Simulation summary

Calculations on the (101) surface of Ca2Ag (I4/mcm) (12.2 Å film) with HSEsol+SOC yield a work function of 2.89 eV.
With GGA-PBEsol, we obtain for the (10-10) surface of Mg4Pd2Ag3 (P-3m1) (7.8 Å film) a work function of 4.07 eV.